First-principles data

rev-vdW-DF2 gives the reaction Ir(MeCp)(chd)* → Ir(cyclo[CH2CHCHCHCHCH])(MeCp)* + H* on Ir(111) precovered with 3.7 NH per nm² (1.61 nm² cell, chd: 1,3-cyclohexadiene) (remark: this method missed its lab check on clean surfaces' barriers; the barrier may be too high, as the path starts above the reactants' lowest state; the layer rearranges into a higher form than its reference, and a lower one may exist; the search may have missed a lower arrangement of the layer; it binds differently on the clean surface) a change in apparent activation energy relative to the clean surface, both measured from the gas phase of 1.06 eV.

rev-vdW-DF2 predicts that Mo((CH3)3CN)2(N(CH3)2)2 adsorbed on Mo(110) precovered with 4.6 O per nm² (supercell area of 1.75 nm²) has a shortest Mo(adsorbate)–Mo(surface) bond length of 2.66 Å, a smallest bond length between N of the adsorbate and Mo of the surface of 1.95 Å, an intra-adsorbate C–C bond length of 1.54 Å, a d_max(Mo-N) within the adsorbate of 2.19 Å and a d_max(C-N) within the adsorbate of 1.50 Å.

ωB97M-V/SMD//B3LYP-D4 predicts that the solution-phase oxidation by HO2⁻ of the Si–Si linkage in SiH2(OH)–SiH2F (a cluster mimicking silicon, with water as solvent) (reactants plus 3 explicit H2O, etchant conc. 1 M, multistep oxidative route) (remark: this method missed its lab check; the change with temperature is unreliable) has a largest free energy barrier at 80 °C measured from the reactants or any preceding minimum of 27.8 kJ/mol and a per-bond log10 TST rate (rate in s⁻¹) for 1 M etchant at T = 80 °C of 8.8.

r²SCAN predicts that an O vacancy in a stack of monoclinic HfO2(010) between TiN(001) electrodes with 7.5 more O per nm² (6.7 Å from the electrode's outer plane at interface 2, in the monoclinic HfO2, at a site bonded to 3 Hf, 9.4×10¹³ per cm²) (remark: one site in one model; includes a wider rearrangement of the stack; a lone defect's would differ; not checked against measurements) has a defect formation energy for electrons exchanged with the electrode Fermi level, with respect to O2 molecules of 5.66 eV, a ΔE_scav for this O taking an inner N site of the electrode, with the N displaced towards or into the interface, negative if favorable of 4.96 eV, a ΔE(O at this site + existing V_N in electrode → O on the N site), negative if downhill of 0.47 eV and a ΔE_seg of O from this site to the nearer interface (negative = favourable) of 3.35 eV.

r2SCAN ΔSCF on r2SCAN+rVV10 geometries gives a Cl atom (in Cl3MoO; bonded to Mo) of reacted MoOCl4 (split into Cl3MoO (on Al and Ru) and Cl (on Al and Ru)) on bare, unpassivated (110) RuAl (adsorption density 1.00 nm⁻²) (remark: its lab check passed, but had no case like this; other products may be lower) a Cl 2p3/2 binding energy (referenced to the Fermi level, calibrated to one measured line) of 197.96 eV.

HSE06 + one-dimensional multiphonon theory gives the Te_O defect in monoclinic hafnia [P2_1/c, #14] (at the O site with 4 Hf neighbors (average distance 2.20 Å), spin moment 1 μB in the +5 charge state and 0 μB in the +4 charge state, with the +5 charge state in a metastable structure) (remark: it has rearranged away from the named sites; one charge is never the lowest (negative U); an unsure charge correction; the host also self-traps holes; the repulsion is overstated; such values missed their lab check badly, and real capture can be far faster) a direct multiphonon-emission cross section for valence-band hole capture at 300 K, q = +4 of 1.8e-24 cm², a direct multiphonon-emission cross section for valence-band hole capture at 450 K, q = +4 of 3.2e-23 cm² and a hole capture coefficient Cp at 300 K by direct multiphonon capture, initial charge state +4 of 1.2e-17 cm³/s.

HSE06 (partly with r2SCAN force constants) + T-matrix and Boltzmann transport gives the Be_In defect in zinc-blende indium phosphide (defect charge -1, carrier-phonon scattering not included) (remark: the same calculation in r2SCAN missed its lab check on dopants that give free carriers; the defect's scattering is probably a little low) a κL at 300 K with 1 × 10¹⁷ defects/cm³ of 71.6 W/(m·K), a kL (300 K, defect conc. 1e18 cm⁻³) of 70.3 W/(m·K), a lattice thermal conductivity κl (300 K, 1e19 defects/cm³) of 61.1 W/(m·K), a lattice thermal conductivity at 300 K for a defect concentration of 1 × 10²⁰ cm⁻³ of 33.5 W/(m·K) and a phonon heat conductivity for 1 × 10²¹ defects per cubic centimeter at 300 K of 13.0 W/(m·K).

DD-PBE0 on HSE06 geometries gives the Al_Zr defect in monoclinic zirconium dioxide [P2_1/c, #14] (charge +1, spin 1, about C1 symmetry, nucleus: Zr with 7 O at 2.03 to 2.28 Å, 2.28 Å from the atom with the most spin) (remark: a lower, rearranged state exists; the isotropic part is numerically unsure by about 3 MHz; the isotropic part lacks core polarization) an isotropic hyperfine parameter a for zirconium-91 of 8.69 MHz.

LDA predicts that gallium-doped Hf0.5Zr0.5O2 in the polar Pca2_1 phase, Ga on 12.5% of cation sites with compensating V_O on 3.12% of O sites ((001) film, biaxial strain ε = +2%, one quasi-random cation arrangement in a Hf14Zr14Ga4O62 cell) (remark: not checked against measurements; the polar phase is strongly distorted) has a unit-cell edge length a of 5.296 Å, a lattice parameter b of 5.074 Å and a lattice constant c of 4.951 Å.

r²SCAN predicts that an O atom (bonded to 3 In and 1 Zn; 3.24 Å from the defect) at an O vacancy (charge 0; the missing O was bonded to 2 In and 2 Zn; nearest metals Zn at 1.7 Å, In at 1.8 Å, In at 2.0 Å, Zn at 2.4 Å and Zn at 3.1 Å) in amorphous multicomponent oxide with In, Ga and Zn cations in a mole ratio of 5:1:6 (remark: not checked against measurements; a learned potential made the glass; with the core hole its sign may differ) has an initial-state contribution to the O 1s binding energy shift from the average over O atoms in the defect-free film of 0.34 eV and an O 1s binding energy shift in the initial-state approximation, relative to the same atom without the defect of -0.03 eV.

RPBE//rev-vdW-DF2 gives a (20-21)-oriented surface of hexagonal palladium silicide (Pd2Si) [P-62m, #189] (outer planes as cut: Pd/Pd/Si/Pd at depths of 0.0/0.6/0.7/1.0 Å) (remark: not checked against measurements) a surface energy γ (at mid-range chemical potentials) of 1.18 J m-2.

HSE06 ΔSCF on r2SCAN+rVV10 geometries gives a C atom (in CH3In; bonded to 3 H and In) of the adsorbed product of the step O-H* + O-InMe2* → (O)2InMe* + CH4 (earlier: InMe3 binds at O-H and loses Me as CH4) on amorphous SiO2 with a surface OH density of 4.1 nm⁻² (adsorption density 0.69 nm⁻²) (remark: its lab check passed, but had no case like this; one small patch, and a learned potential made the glass; the surface is metastable, as it has a lower form; the product may have lower forms) a binding energy Eb of the carbon 1s level with respect to the vacuum level of the surface without adsorbates (calibrated to one measured line) of 290.57 eV.

DD-r2SCAN predicts that interstitial Si in beta-Si3N4 [P63/m] (net spin 1 μB at charge +1 and 0 μB at charge 0) (remark: the spin is unsure) has a charge-state transition level (+/0) referenced to the VBM of 4.18 eV and a charge-state transition level (+/0) under the CBM of 2.78 eV.

HSE06 gives N_i–B_Ga in wurtzite gallium nitride (charge +2, spin 1/2, about Cs symmetry, nucleus: N with 1 B at 1.47 Å and 3 Ga at 1.98 to 2.12 Å, 2.41 Å from the atom with the most spin) an a_iso(¹⁴N) of 6.42 MHz, a ¹⁴N anisotropic hyperfine constant b (A∥ = a + 2b) of 1.43 MHz, a CQ(¹⁴N) of -1.21 MHz, a quadrupole asymmetry parameter of 0.04, a Voronoi spin population of the atom of 0.025 electrons and an integrated s spin density inside the atomic PAW sphere of 0.002 electrons.

LDA predicts that wurtzite GaN with B on 16.7% of the cation sites (stress-free, one quasi-random Ga40B8N48 cell, single domain) (remark: the same calculation in r2SCAN+rVV10 missed its lab check) has a piezo coefficient d31 of 0.3 pm/V and a piezo coefficient d15 of -2.4 pm/V.

r2SCAN + T-matrix and Boltzmann transport predicts that the Ru_Si defect in diamond cubic silicon (charge state 0, defect concentration 1×10²⁰ cm⁻³, T = 300 K, within the RTA) (remark: this method missed its lab check) has a frequency below which phonons contribute 50% of κL of 1.7 THz and a mean free path below which phonons carry 50% of the heat of 1000 nm.

HSE06 predicts that oxygen interstitial close to the amorphous SiO2/amorphous InGaZnO4 interface (1.7 Å into the amorphous InGaZnO4 from interface 2, bonded to 1 O at charge +2, bonded to 1 Ga + 1 In + 1 Zn at charge -2) (remark: one site in one model; shallow levels aren't counted) has an equilibrium trap charge state with EF at Ev of a-InGaZnO4 of 2 e and a defect charge state with the Fermi level at the conduction band edge of amorphous InGaZnO4 of -2 e.

r2SCAN+rVV10 predicts that the reaction Si-CH3 + NH3 → Si-NH2 + CH4 of one molecule with one Si-CH3 bond in Si30C10O55H30 supercell representing OSG (SiCOH) with 1 terminal methyl per 3 Si (at one 1.83 Å bond picked for a low product, with the attacked Si bonded to 3 O and 1 C, and the leaving C to 3 H and 1 Si at angles of 109°, 112° and 113° to the bond, before the molecule comes) (remark: the glass is a bond-switching model) has a net atomic charge on the attacked Si (Bader) of 3.15 e and a Bader charge on the leaving C atom of -0.79 e.

r2SCAN on HSE06 geometries gives the P_Si defect in sinoite (disilicon dinitride oxide) (charge -2, spin 1/2, about C1 symmetry, nucleus: Si with 1 O at 1.62 Å and 3 N at 1.71 to 1.72 Å, 2.73 Å from the atom with the most spin) (remark: this charge is never the stable one; the isotropic part lacks core polarization) a ²⁹Si isotropic hf coupling (Axx + Ayy + Azz)/3 of -23.9 MHz and an anisotropic HF interaction constant b for ²⁹Si (defined by A∥ = a + 2b) of -1.78 MHz.

LAK predicts that YNi2Ge2 [I4/mmm] (remark: not checked against measurements) has a total Fermi surface area, summed over both spins of 27.4 Å⁻², an average Fermi velocity of 5.45 ×10⁵ m/s and a Fermi-level DOS per atom of 0.603 states/(eV atom).

ωB97M-V//ωB97X-D3(BJ) predicts that gaseous TaF2Cl2 (name: dichlorodifluorotantalum) has a tantalum 5d content of the orbital containing the added electron in the relaxed negative ion of 68 %, a tantalum 6s content of the orbital containing the added electron in the relaxed negative ion of 30 % and an RMS radius of the excess-electron orbital in the relaxed anion of 1.6 Å.

harmonic transition-state theory on RPBE//rev-vdW-DF2 predicts that BHCl2* dissociation to BHCl* + Cl* at the (110) surface of tungsten has a 200 °C forward rate constant, log10(k/s⁻¹) of 12.1, a 300 °C forward rate constant, log10(k/s⁻¹) of 12.3, a 400 °C forward rate constant, log10(k/s⁻¹) of 12.4, a base-10 logarithm of the per-site reverse rate constant in s⁻¹ at 300 °C and unit coverages of 3.5 and a log10 of the reaction probability per incident gas molecule at 300 °C of 0.0.

optB88-vdW//r2SCAN+rVV10 predicts that the reaction C4H12NOSi* + H2O → C4H13NOSi + OH* at a full inhibitor layer of bis(dimethylamino)dimethylsilane (bound by SiMe2(NMe2)2 + H* → SiC4H12N* + C2H7N; 3.1 per nm²) on OH-terminated amorphous Ta2O5 (4.7 OH nm⁻²) (surface cell area 1.27 nm²) (remark: r2SCAN+rVV10 missed its lab check on layers' densities and losses; one patch of a glass that a learned potential made; the slab has a lower form) has an energy change of reaction from isolated reactants to adsorbed products of 0.50 eV, a reaction energy between isolated reactants and isolated products of 1.35 eV and a product desorption energy of 0.86 eV.

LC-ωPBE-D3(BJ)/SMD//B3LYP-D4 with no outer waters gives the aqueous equilibrium [MoO4]²⁻ + H2O2 ⇌ [MoO3(O2)]²⁻ + H2O (ligand, in any protonation state: peroxide) (remark: not checked against measurements, and ωB97M-V/SMD's mean absolute error on binding constants is 8.1 log units) a log10(Keq) at T = 25 °C of 1.8.